Computed values

TiF in P6_3mc, No. 186, at a pressure of 10 GPa by MACE-MPA-0 (machine-learned potential) -> relative enthalpy ΔH vs. the P42/mmc polymorph -5.300 meV atom⁻¹